formula  symmetry  case  theory  remark  result
elementary step Ni(CO)2* → Ni(CO)* + CO* over the Si termination of NiSi2(111) in the presence of preadsorbed nickel (15.6 atoms/nm²)  -  1.15 nm² cell  r2SCAN+rVV10//rev-vdW-DF2  this method puts whole depositions too far uphill  ΔrE for separately adsorbed species 0.15 eV
bare Ir(111)  -  ordered monolayer of the carboxylic acid C12H24O2 (R-COOH → RCOO* + ½ H2, R = undecyl), 4.49 molecules per nm², 2 per cell  rev-vdW-DF2  -  number of gauche defects in the chains 0 per cell; average number of bonds between adsorbate and surface, Nb 2 per molecule; mean bonding distance between oxygen in the molecule and iridium in the surface 2.11 angstrom
polar Pca2₁ ZrO2 with cation-site fractions of 3.12% Sr and 6.25% Nb  -  stress-free, one quasi-random Zr29Nb2SrO64 cell, uniform polarization reversal with oxygen crossing the cation planes, through Pbcm  r2SCAN+rVV10  -  mean distance moved by the anions relative to the cations 0.697 angstrom; path-averaged effective charge of an anion -2.02 e
β-N4Si3  -  B_Si–Si_N center, on the N site with 3 Si neighbours at a mean 1.73 Å, net spin 0 μB at charge +2 and 1 μB at charge +1  DD-r2SCAN  -  (2+/1+) level relative to the valence band maximum 1.99 eV; (2+/1+) level's depth below the conduction band minimum 4.96 eV
cubic AlSb  -  Ge_Al, charge -1, Ge relaxed off the site, like an interstitial beside a vacancy, no free-carrier scattering, 1e20 defects/cm³  r2SCAN + T-matrix and Boltzmann transport  this method missed its lab check on dopants that give free carriers  lattice thermal conductivity κL at 300 K in the mass-only approximation for defect scattering 47.5 W/(m·K)
a-InGaZnO (In:Ga:Zn = 2:3:1)  -  O atom (of a hydroxyl; neighbours In at 2.23 Å (which has 6 O), In at 2.26 Å (5 O), In at 2.40 Å (6 O); H at 0.984 Å; 0.98 Å from the defect) at interstitial H (charge +1; as a hydroxyl; nearest metals Ga at 2.5 Å, In at 2.6 Å, In at 2.6 Å, In at 2.8 Å and Zn at 3.2 Å)  HSE06 ΔSCF on r2SCAN geometries  a learned potential made the glass; includes a lasting rearrangement of the glass; without the cell's charged background, about 0.2 eV higher per unit of positive charge  core-electron binding energy shift ΔCEBE of O 1s from the O mean in the defect-free film 1.34 eV
beta-Ga2O3  C2/m, no. 12  Li_Ga–S_O center, in its lowest form at each charge  HSE06 hybrid DFT  not checked against measurements  lowest principal elastic dipole moment at charge 0 (positive sign: defect expands the lattice) 1.1 eV; intermediate eigenvalue of the elastic dipole tensor in charge state 0 (positive for lattice expansion) 11.7 eV; largest principal value of the elastic dipole tensor in charge state 0 (positive for lattice expansion) 13.8 eV
a-GaZnO (Ga:Zn = 1:1)  -  O atom (bonded to 1 Ga and 2 Zn at 1.80 to 1.95 Å) (the highest in coupling of 3 such), defect-free, quenched sample 6  HSE06 on r2SCAN geometries  such values missed their lab check; a learned potential made the glass  ¹⁷O quadrupole coupling constant (C_Q) 4.99 MHz
reduced-density amorphous InGaZnO4 (ρ = 5.53 g cm⁻³)  -  Zn atom (neighbours O at 1.94, 1.97, 1.99 and 2.10 Å; nearest metal Zn at 2.93 Å; 3.66 Å from the defect) at interstitial H (charge +1; as a hydroxyl; nearest metals Ga at 2.3 Å, Zn at 2.3 Å, Zn at 2.7 Å, Ga at 2.8 Å and In at 3.0 Å)  r2SCAN ΔSCF  not checked against measurements; a learned potential made the glass; without the cell's charged background, about 0.2 eV higher per unit of positive charge  core-electron binding energy shift ΔCEBE of Zn 2p from the Zn mean in the defect-free film 0.53 eV
reaction Ru(C2H5)Cp(CO)2* → Ru(C2H5)(CO)2* + (Cp)* on Ru(0001) precovered with 1.3 (Cp) per nm²  -  1.59 nm² cell  RPBE//rev-vdW-DF2  no saddle, and the path may rise further  maximum energy along the proposed reaction path, relative to the adsorbed reactant 0.78 eV; E_max(proposed path) − E(gas-phase reactant) 0.57 eV
TiAlN2 (titanium aluminum nitride)  I4_1/amd, no. 141  C bound to the N vacancy, C next to 3 Al and 3 Ti  r2SCAN meta-GGA  rough, from a coarse k-mesh  defect relaxation volume 1.7 Å³
MgZnO2  Pmc21  In on Mg's site, an ordered alloy  r2SCAN meta-GGA  -  indium Bader net charge at a total defect charge of +1 1.84 e
cubic AsB  -  Sr_B  DD-RSH-CAM  this method missed its lab check  (0/1−) level relative to the valence band maximum 0.91 eV; (0/1−) level's depth below the conduction band minimum 0.88 eV
Mo(110) slab with a p(2×1) array of O adatoms in threefold-coordinated hollows (½ monolayer)  -  surface Mo atom (bonded to O and 10 Mo, and to O of the adsorbate; 1.0 Å below the adsorbate-free surface's top heavy atom) beside intact adsorbed tricarbonyl(1,3-cyclohexadiene)ruthenium, coverage 0.89 per nm²  r2SCAN on r2SCAN+rVV10 geometries  a bond of the surface opens  ground-state Bader charge of Mo 0.68 e; Q_Bader of Mo (final state, incl. core-hole charge) 0.24 e
anatase O2Ti  I4_1/amd, no. 141  Cu_Ti, net spin 4 μB at charge +1 and 3 μB at charge 0  DD-r2SCAN  the same atoms are lower as another defect; from an extrapolated curve; such values missed their lab check  ΔE_rel at q = +1, initial geometry q = 0 1.12 eV; Huang–Rhys factor in charge state +1, starting from the geometry of charge state 0 27
uncovered (111) face of palladium  -  Mo atom (in C5MoO5; bonded to 4 C and O, and to 2 Pd of the surface) of reacted Mo(CO)6 (split into C5MoO5 (on Pd) and CO (on Pd)), coverage 0.95 per nm²  r2SCAN on r2SCAN+rVV10 geometries  other products may be lower  ground-state Bader charge of Mo 1.41 e; Q_Bader of Mo (final state, incl. core-hole charge) 1.02 e; number of electrons gained by the adsorbate on core-hole formation from Bader analysis, which overestimates the charge transfer 1.04
near-interface dangling-bond defect on a C atom bonded to three Si atoms, in SiO2 on the polar (0001)/(000-1) surfaces of 4H-SiC  -  0.8 Å into the 4H-SiC from interface 2, the C face, (000-1), of 4H-SiC against SiO2, total charge +1, reaction: C-H → bare C + H in a nearby bond  r2SCAN meta-GGA  one path at one site in one model; the same calculation in HSE06 missed its lab check  energy of the transition state relative to the neutral passivated site alone and a hole at the valence edge of 4H-SiC 3.34 eV
V_O–N complex near the Al2SiO5/GaN(0001) interface  -  0.8 Å into the amorphous Al2SiO5 from interface 1, the Ga face, (0001), of GaN against Al2SiO5  HISS  one site in one model; shallow levels aren't counted  charge state with minimum formation energy at the GaN VBM 3 e; favored charge state under n-type-limit conditions, EF = EC of GaN -1 e
ZrN (zirconium nitride)  Fm-3m, no. 225  Ir diffusion via vacancies, on N's site, paired with a vacancy of N, rich limits set by the pure elements or spontaneous vacancies, ignoring other compounds  RPBE on r2SCAN geometries  the same calculation in r2SCAN missed its lab check; diffusion in real samples may be far faster  activation energy of diffusion with equilibrium vacancies, Zr-rich 3.07 eV; activation energy of diffusion with equilibrium vacancies, N-rich 5.05 eV
uncovered (111) face of copper  -  Cl atom (bonded to Si, and to Cu of the surface; one of 2 alike) of intact adsorbed SiCl3, coverage 1.14 per nm²  r2SCAN ΔSCF on r2SCAN+rVV10 geometries  not checked against measurements  Cl 2p3/2 binding energy shift relative to Cl bonded to H in gas-phase HCl (work function of the adsorbate-free surface added) -3.53 eV; Cl 2p3/2 BE shift, initial-state part (adsorbate-free surface WF added, reference: Cl bonded to H in gas-phase HCl) 0.27 eV; electronic relaxation part of the work-function-corrected chlorine 2p3/2 XPS shift vs. Cl attached to H in HCl vapour (Φ of the adsorbate-free surface added) -3.80 eV
Si–C bond cleavage by aqueous F⁻ in the low-k organosilicate cluster model Si(OH)3-CH3  -  4 further explicit waters, etchant at 1 mol/L, an alternative to the lowest path found, dissociative path  LC-ωPBE-D3(BJ)/SMD//B3LYP-D4  this method missed its lab check; rough, as a constrained structure stands in for a saddle  largest free energy barrier at 25 °C measured from the reactants or any preceding minimum 199.8 kJ/mol
zinc blende AsGa  F-43m, no. 216  Ta_i, charge +2, spin 3/2, about Td symmetry, nucleus: Ga with 4 As at 2.44 to 2.48 Å, 4.72 Å from the atom with the most spin, mean of 12 alike  DD-PBE0 on HSE06 geometries  the isotropic part lacks core polarization  Fermi contact term for ⁶⁹Ga 9.76 MHz; ⁶⁹Ga anisotropic hyperfine parameter b (A∥ = a + 2b) 0.55 MHz
4H-SiC  P63mc  S on C's site next to a vacancy of C, 4H polytype, charge +1, spin 1/2, on the hexagonal site of C and the quasi-cubic site of C, about Cs symmetry, nucleus: Si with 2 C at 2.01 Å, 1 Si at 2.33 Å and 1 S at 2.44 Å, 2.66 Å from the atom with the most spin  PBEsol on HSE06 geometries  -  Voronoi atomic spin population ρ 0.121 electrons
[Mn(C10H12N2O8)(H2O)]2− in water  -  pentagonal bipyramidal, sextet, ligand bound by 2 amine N and 4 carboxyl O; ligand, in any protonation state: ethylenediaminetetraacetate  ωB97M-V/SMD//B3LYP-D4 with no outer waters  -  lowest Wiberg bond index (WBI) among the Mn–carboxyl O bonds 0.13; greatest Wiberg BO of any Mn–O(carboxy) bond 0.18; Mn–ligand Wiberg bond order (amine N donor) 0.11; Mn–O(water) Wiberg bond order 0.11
the second intermediate in the aqueous cleavage of the Si-N bond of Si(CH2SiH3)(OH)2-NHSiH3 (a cluster model of SiCN) by OH⁻ with N(CH3)4⁺  -  3 further explicit waters, etchant at 1 mol/L, its parts already together, associative path; at this point: adduct  B3LYP-D4/C-PCM  -  Si(central)–N(leaving) bond length 2.052 angstrom
antipolar HfO2 (orthorhombic, Pbca, No. 61) with cation-site occupancies of 12.5% Al and 6.25% Si and a compensating O-site vacancy fraction of 3.12%  -  stress-free, one quasi-random Hf26Al4Si2O62 cell  GGA-PBEsol  not checked against measurements  min(apc, bpc, cpc) 4.942 angstrom; intermediate axis length of the pseudocubic unit cell 5.012 angstrom; longest pseudocubic lattice parameter 5.147 angstrom
TaC (tantalum carbide)  Fm-3m, no. 225  P bound to the C vacancy, P next to 6 Ta  r2SCAN meta-GGA  -  minimum P-Ta distance 2.42 angstrom; distance from P to the nearest ideal C lattice site (vacant) 0.00 angstrom
aqueous-phase reaction between H2O2 and Ge(GeH3)2(OGeH3)2 forming H2O and Ge(GeH3)(OGeH3)3  -  undissociated molecules at 1 mol/L in pure water, no explicit solvent  ωB97M-V/C-PCM//B3LYP-D4  checked against only a few measurements  free-energy change ΔG from reactants to products at 25 °C -378.9 kJ/mol
the second intermediate in the aqueous cleavage of the Hf-O bond of HfF3-OHf(OH)3 (a cluster model of HfO2) by H3PO4  -  3 further explicit waters, etchant at 1 mol/L, a path on which the metal first binds the new group; at this point: with the bond whole and a new group other than water on the metal  ωB97M-V/SMD//B3LYP-D4  -  WBI(Hf–O_leaving) 0.46; intrinsic atomic orbital partial charge on the central hafnium atom 1.87 e; net atomic charge of the leaving O from IAO population analysis -0.81 e
zinc oxide  -  Tc atom occupying a Zn lattice site, charge +3, spin 1, about C3v symmetry, nucleus: O with 4 Zn at 1.90 to 2.00 Å, 4.36 Å from the atom with the most spin, mean of 6 alike  HSE06 hybrid DFT  -  a_iso(¹⁷O) -0.80 MHz; axial component of the ¹⁷O hyperfine tensor, (A∥ − A_iso)/2 -0.35 MHz; ¹⁷O quadrupole coupling constant -0.83 MHz; asymmetry parameter of the electric-field-gradient (EFG) tensor 0.21; Voronoi atomic spin population ρ 0.003 electrons; site-projected net spin of p character (PAW sphere) 0.002 electrons
m-HfO2  -  Lu_Hf–Ti_Hf center, charge +1, spin 1, about C1 symmetry, nucleus: Lu with 7 O at 2.14 to 2.30 Å, part of the defect, 3.88 Å from the atom with the most spin  HSE06 hybrid DFT  the isotropic part lacks core polarization  ¹⁷⁵Lu isotropic hyperfine parameter a -16.9 MHz; anisotropic ¹⁷⁵Lu hyperfine constant b (A∥ = a + 2b) -0.51 MHz
O₂Si-back-bonded Si dangling bond near the SiO2/Si(110) interface  -  1.4 Å into the amorphous SiO2 from interface 1, total charge 0, reaction: Si-Cl + H2O → Si-OH + HCl  r2SCAN+rVV10  one path at one site in one model; a higher saddle may be missing; not checked against measurements  transition-state energy relative to the isolated neutral passivated site and gas-phase H2O 0.61 eV